{"compound": "Zr5Ru4In", "space_group": "P4/mmm", "method": "r2SCAN", "Zr–Ru nearest-neighbor distance [Å]": 2.80, "Zr–In nearest-neighbor distance [Å]": 3.15}